At the r2SCAN+SOC level, Ge1 Ru1 S1 in Pmn2₁, no. 31 shows a valence spin splitting of 11 meV and a conduction spin splitting of 49 meV.

At the r2SCAN+SOC level, Ge1 Mg1 O5 Si1 in C2/c, no. 15 shows a valence spin splitting of 0.00 meV, a valence spin splitting coefficient α of 0.00 eV Å, a conduction spin splitting of 0.00 meV and a conduction spin splitting coefficient α of 0.00 eV Å.

At the r2SCAN+SOC level, Ac1 Ba2 Na1 Se4 in P2/m, no. 10 shows a valence spin splitting of 0.00 meV, a valence spin splitting coefficient α of 0.00 eV Å, a conduction spin splitting of 0.00 meV and a conduction spin splitting coefficient α of 0.00 eV Å.

According to r2SCAN+SOC, Cs1 Li1 Na1 Sb1 in P2₁/m, no. 11 has a valence spin splitting of 0.00 meV, a valence spin splitting coefficient α of 0.00 eV Å, a conduction spin splitting of 0.00 meV and a conduction spin splitting coefficient α of 0.00 eV Å.

At the r2SCAN+SOC level, ordered Zr₀.₅Ti₀.₅IrBi in Pm, no. 6 shows a valence spin splitting of 0.00 meV and a conduction spin splitting of 0.00 meV.

At the r2SCAN+SOC level, Fr1 Po2 Sc1 in P6₃/mmc, no. 194 shows a valence spin splitting of 0.00 meV, a valence spin splitting coefficient α of 0.00 eV Å, a conduction spin splitting of 0.00 meV and a conduction spin splitting coefficient α of 0.00 eV Å.

At the r2SCAN+SOC level, Au1 Np1 O8 Te2 in C2/m, no. 12 shows a valence spin splitting of 0.00 meV, a valence spin splitting coefficient α of 0.00 eV Å, a conduction spin splitting of 0.00 meV and a conduction spin splitting coefficient α of 0.00 eV Å.

According to r2SCAN+SOC, Ba3Cu2Sc2O5S2 in I4/mmm has a valence spin splitting of 0.00 meV, a valence spin splitting coefficient α of 0.00 eV Å, a conduction spin splitting of 0.00 meV and a conduction spin splitting coefficient α of 0.00 eV Å.